{"formula": "clean Y2O3(111) slab with the bixbyite structure", "case": "reaction Y* + ZrCl4(g) → [1 Zr in Y's place, with 1 Cl adsorbed]* + YCl3(g) at a top Y atom (originally bonded to 5 O), 1.94 nm² cell", "xc": "ωB97M-V//r2SCAN+rVV10", "remark": "not checked against measurements", "energy change of the conversion reaction [eV]": -2.20}